First-principles data

a single N adatom on Ru(10-10)
functional: GGA-PBEsol
shortest distance to an Ru atom at the transition state of the lowest-barrier hop: 1.85 Å
height above the topmost atom of the clean surface at the saddle point of the lowest-barrier hop: 0.98 Å
QTAIM (Bader) charge at the saddle point of the lowest-barrier hop: -0.77 e
magnitude of the adatom's Hirshfeld magnetic moment (spin only) at the easiest hop's transition state: 0.00 μB

Co adatom on pseudomorphic 2 ML Ru/Cu(111)
functional: GGA-PBEsol
remark: probably depends on the cell's size; the added element's arrangement is assumed
shortest distance to an Ru atom at the transition state of the lowest-barrier hop: 2.27 Å
height above the topmost atom of the clean surface at the saddle point of the lowest-barrier hop: 1.75 Å
QTAIM (Bader) charge at the saddle point of the lowest-barrier hop: 0.18 e
magnitude of the adatom's Hirshfeld magnetic moment (spin only) at the easiest hop's transition state: 1.81 μB

a single Fe adatom on bare RuAl(110)
functional: rev-vdW-DF2
nearest-neighbor Ru distance at the lowest-energy site: 2.32 Å
vertical distance above the outermost atom of the clean surface, at the minimum-energy site: 1.71 Å
Bader charge at the lowest-energy site: 0.04 e
magnitude of the adatom's Hirshfeld magnetic moment (spin only) at the lowest-energy site: 3.06 μB